At the r2SCAN level, Sc at the Cu Σ11 (113) symmetric tilt GB with [1-10] tilt axis (fcc) (X_Cu substitutional at the GB, distance to GB plane 1.2 Å, one X atom per 0.85 nm²) (remark: this method missed its lab check) shows a segregation energy relative to a substitutional site in bulk Cu (negative = favorable segregation) of -0.21 eV.